Simulation summary

r²SCAN+U run on Cs12Cr5O16F7 (R3) finished: formation energy = -2.34 eV/atom
r2SCAN run on Sm7Rh3 (P63mc) finished: volume = 27.1 Å³/atom